DFT results

compound & symmetry & case & method & result \\
\hline
Mn2GeTaSe6 & P3m1 & - & r2SCAN+rVV10 & formation enthalpy -0.65 eV per atom \\
YNbO$_3$ & P$\bar{1}$ & - & r2SCAN & cell volume per atom 12.8 A^3/atom \\
SrScIO$_6$ & P312 & - & AFQMC on cohesion (with the RPA's size correction) & E$_{coh}$ (AFQMC) 4.71 eV per atom; correlation share of E$_{coh}$ 47 % \\
Fe$_3$Co$_3$Ga$_2$ & Pmmm & - & r2SCAN & ρ 8.55 g/cc; energy relative to the most stable decomposition products 61 meV per atom; E$_{coh}$ per atom 4.39 eV per atom; density of states at the Fermi energy 0.36 per eV per atom \\
beta-MnO$_2$ & P4$_2$/mnm & element: Mn & PBEsol+U+V & average linear-response Hubbard U 7.71 eV; average metal–ligand intersite Hubbard V from linear response 1.44 eV; d character of the VBM (PBEsol+U+V) 0.00 % \\
MgMn$_2$MoO$_6$ & R3 & - & r2SCAN+U & computed band gap 1.44 eV \\
NbV$_2$Mn$_6$ & I4/mmm & (107) slab & r2SCAN & E$_{vac}$ − E$_F$ 4.28 eV \\
AuAlTeO6 & C2/m & no spin & r2SCAN & ρ 6.61 g/cc; E$_{coh}$ per atom 4.23 eV per atom \\
MgBeTe2 & I-42d & - & HSE06 & computed E$_g$^dir 2.86 eV; computed band gap including spin-orbit coupling 2.58 eV; ρ 4.35 g/cc; energy relative to the most stable decomposition products 39 meV per atom \\
SrLa$_2$CoO$_6$ & P$\bar{1}$ & - & r2SCAN+U & cell volume per atom 14.8 A^3/atom \\
CaCO$_3$ & C2/c & - & an optimally tuned hybrid (PBE-based) & computed difference between the minimum direct gap and the fundamental gap with the optimally tuned hybrid functional 0.11 eV; tuned short-range exact-exchange admixture 34.6 %; second central moment of the Wannier function used in the tuning procedure 1.58 Å² \\
Ba$_3$FeWN$_5$ & P$\bar{1}$ & - & r2SCAN & cell volume per atom 20.3 A^3/atom \\
MnIrSi & Pnma & - & r2SCAN & formation enthalpy -0.71 eV per atom \\
TcMn$_6$Os & P$\bar{6}$m2 & - & PBEsol & B$_0$ 326 GPa \\
HgBe$_4$Se$_5$ & Pna2$_1$ & - & r2SCAN & net magnetization 0.00 μB per atom \\
Y$_5$Fe$_4$CoB$_5$ & P4/n & - & r2SCAN & cell volume per atom 15.9 A^3/atom \\